DFT results

compound, symmetry, functional, result, observed
Sc₄IrCoPd₂, No. 166, GGA-PBEsol, crystal density 8.160 g/cm^3; avg. NN distance rNN 2.745 Å; lattice parameter along the a axis 4.525 Å; cell parameter along the c axis 22.16 Å; ⟨d⟩ from the Pd site to its 8 NNs 2.771 Å, -
Cu₂FeSnS₄, No. 42, GGA-PBEsol, crystal density 4.691 g/cm^3; avg. NN distance rNN 2.279 Å; lattice parameter along the a axis 7.600 Å; unit-cell parameter b 7.608 Å; cell parameter along the c axis 10.53 Å; ⟨d⟩ from the Fe site to its 4 NNs 2.243 Å, "Cu2FeSnS4 (stannite, I-42m): density = 4.4 g/cm³"